Simulation summary

amorphous Ga₂O₃, Ga atom (neighbours O at 1.85, 1.89, 1.93 and 1.97 Å; nearest metal Ga at 2.87 Å; 2.0 Å from the defect) at an O vacancy (charge +1; the missing O was bonded to 3 Ga; nearest metals Ga at 1.7 Å, Ga at 2.0 Å, Ga at 2.3 Å, Ga at 3.1 Å and Ga at 3.6 Å) by HSE06 on r2SCAN geometries (remark: not checked against measurements; a learned potential made the glass; this method's Ga and In couplings were 30 to 70% too small in two measured radicals; the isotropic part lacks core polarization; this form is never the stable one in HSE06) -> isotropic hyperfine parameter for ⁶⁹Ga 238 MHz, ⁶⁹Ga principal hyperfine coupling (smallest in magnitude) 220 MHz, intermediate-magnitude principal value of the ⁶⁹Ga hyperfine tensor 223 MHz, largest-magnitude ⁶⁹Ga A-tensor principal component 271 MHz